Computed values

The Vac_Ga× defect (8-fold site) in hexagonal SrAu₆Ga₄ (P6̄m2) (33-atom cell, from the pure elements) was studied in PET-OMat-S (machine-learned potential), where its formation energy equals 0.92 eV. Within r²SCAN+SOC, the Vac_Ba× defect (4-fold site) in orthorhombic Ba₃AuGa (Fmmm) (30-atom cell, from the pure elements) is found to have a formation energy of 1.14 eV. The As_Te× defect in tetragonal YAsTe (P4/nmm) (48-atom cell, from the pure elements) was studied in DFT-HSE06 (remark: doubtful: it includes the strain energy of another functional's geometry), where its formation energy equals 0.63 eV. The Vac_Mo× defect in hexagonal HfZrMoN₃ (P6̄m2) (48-atom cell, from the pure elements) was studied in DFT-PBEsol, where its formation energy equals 0.43 eV.